DFT results

WNbS2Se2, free-standing 2D crystal, uniaxially strained by -1% along a shortest lattice vector by PET-OMat-S (machine-learned potential) → strain energy 0.775 meV/atom, in-plane uniaxial stress (+ tensile, − compressive) -0.854 N/m